Simulation summary

HSE06 on r2SCAN geometries run on amorphous InGaZnO4 (cooled at 270 K/ps), O atom (bonded to 1 In, 1 Ga and 2 Zn; 3.61 Å from the defect) at an O vacancy holding one H (charge -1; as H on metal; the missing O was bonded to 1 In, 1 Ga and 2 Zn; nearest metals Ga at 1.9 Å, Zn at 2.4 Å, Zn at 2.5 Å, In at 2.9 Å and Ga at 3.4 Å) (remark: such values missed their lab check; a learned potential made the glass; it may ionize in a larger cell; metals trap two of the electrons, and in HSE06 such forms are almost never as stable as charge +1) finished: quadrupole coupling C_Q of ¹⁷O = -1.82 MHz